Computed values

Calculations on non-crystalline Si0.741N0.259:H (19 at.% H, density 2.172 g/cm³) with r²SCAN (remark: a learned potential made the glass) yield a static dielectric constant of 11.484.
Calculations on non-crystalline TaTiGeOx (Ta:Ti:Ge = 46:38:16) with r²SCAN (remark: a learned potential made the glass) yield a static dielectric constant of 17.182.
With r²SCAN, we obtain for non-crystalline SiGeAlOx (Si:Ge:Al = 77:18:5) (remark: a learned potential made the glass) a static dielectric constant of 4.273.
With r²SCAN, we obtain for non-crystalline Ge–As–Se (14 at.% Ge, 12 at.% As and 74 at.% Se) (remark: a learned potential made the glass) a static dielectric constant of 7.861.
With r²SCAN, we obtain for non-crystalline In–Si–As–S (10 at.% In, 13 at.% Si, 6 at.% As and 71 at.% S) (remark: a learned potential made the glass) a static dielectric constant of 7.587.
With r²SCAN, we obtain for non-crystalline Al-B-O-N (cation ratio Al:B = 50:50, N/(N+O) = 0.23) (remark: a learned potential made the glass) a static dielectric constant of 6.446.
With r²SCAN, we obtain for non-crystalline HfAlLaOx (Hf:Al:La = 52:40:8) (remark: a learned potential made the glass) a static dielectric constant of 14.655.
With r²SCAN, we obtain for non-crystalline Al-Y-O-N (cation ratio Al:Y = 62:38, N/(N+O) = 0.25) (remark: a learned potential made the glass) a static dielectric constant of 13.259.
Calculations on non-crystalline Si-Mg-O-N (cation ratio Si:Mg = 64:36, N/(N+O) = 0.63) with r²SCAN (remark: a learned potential made the glass) yield a static dielectric constant of 8.884.
Calculations on amorphous Al58Sc42 oxide with r²SCAN (remark: a learned potential made the glass) yield a static dielectric constant of 14.011.
Calculations on amorphous Nb66Ta13Zn8Te13 oxide with r²SCAN (remark: a learned potential made the glass) yield a static dielectric constant of 23.079.
With r²SCAN, we obtain for non-crystalline ZrHfTaOx (Zr:Hf:Ta = 51:26:23) (remark: a learned potential made the glass) a static dielectric constant of 21.706.
With r²SCAN, we obtain for non-crystalline LaLuAlHfOx (La:Lu:Al:Hf = 32:30:20:18) (remark: a learned potential made the glass) a static dielectric constant of 17.867.
Calculations on non-crystalline AlTeOx (Al:Te = 61:39) with r²SCAN (remark: a learned potential made the glass) yield a static dielectric constant of 12.668.
With r²SCAN, we obtain for non-crystalline ZnSnZrOx (Zn:Sn:Zr = 75:16:9) (remark: a learned potential made the glass) a static dielectric constant of 15.230.
With r²SCAN, we obtain for non-crystalline indium tin zinc oxide (In0.44Sn0.36Zn0.2O1.58) (remark: a learned potential made the glass) a static dielectric constant of 17.342.
With r²SCAN, we obtain for non-crystalline AlBBaYOx (Al:B:Ba:Y = 36:29:18:17) (remark: a learned potential made the glass) a static dielectric constant of 9.934.
With r²SCAN, we obtain for non-crystalline HfTaOx (Hf:Ta = 72:28) (remark: a learned potential made the glass) a static dielectric constant of 18.127.
Calculations on non-crystalline TaTiZrOx (Ta:Ti:Zr = 73:19:8) with r²SCAN (remark: a learned potential made the glass) yield a static dielectric constant of 20.132.
With r²SCAN, we obtain for non-crystalline Si–N–O–H (64 at.% Si, 21 at.% N, 7 at.% O and 8 at.% H, density 2.140 g/cm³) (remark: a learned potential made the glass) a static dielectric constant of 12.683.
With r²SCAN, we obtain for amorphous Zr55Y45 oxide (remark: a learned potential made the glass) a static dielectric constant of 20.503.
Calculations on non-crystalline HfAlSiOx (Hf:Al:Si = 53:27:20) with r²SCAN (remark: a learned potential made the glass) yield a static dielectric constant of 12.461.
Calculations on non-crystalline Ge–Si–Te–Se (39 at.% Ge, 10 at.% Si, 31 at.% Te and 20 at.% Se) with r²SCAN (remark: a learned potential made the glass) yield a static dielectric constant of 18.580.
Calculations on non-crystalline ZrSiAlHfOx (Zr:Si:Al:Hf = 56:28:11:5) with r²SCAN (remark: a learned potential made the glass) yield a static dielectric constant of 13.564.
With r²SCAN, we obtain for non-crystalline Si–O (92 at.% Si and 8 at.% O, density 2.261 g/cm³) (remark: a learned potential made the glass) a static dielectric constant of 13.882.
Calculations on non-crystalline Si0.512C0.488:H (18 at.% H, density 2.102 g/cm³) with r²SCAN (remark: a learned potential made the glass) yield a static dielectric constant of 8.734.
With r²SCAN, we obtain for non-crystalline AlPSiOx (Al:P:Si = 47:28:25) (remark: a learned potential made the glass) a static dielectric constant of 4.717.
Calculations on non-crystalline Si-B-Mg-O-N (cation ratio Si:B:Mg = 65:25:10, N/(N+O) = 0.59) with r²SCAN (remark: a learned potential made the glass) yield a static dielectric constant of 6.598.
Calculations on non-crystalline Si-Al-Sr-O-N (cation ratio Si:Al:Sr = 74:19:7, N/(N+O) = 0.43) with r²SCAN (remark: a learned potential made the glass) yield a static dielectric constant of 7.586.
Calculations on non-crystalline Sb–Se (51 at.% Sb and 49 at.% Se) with r²SCAN (remark: a learned potential made the glass) yield a static dielectric constant of 35.110.
With r2SCAN+rVV10, we obtain for non-crystalline Ge–Te–S (13 at.% Ge, 52 at.% Te and 35 at.% S) (remark: a learned potential made the glass) a static dielectric constant of 23.1.
With r²SCAN, we obtain for amorphous Ta59Ti23Te18 oxide (remark: a learned potential made the glass) a static dielectric constant of 19.949.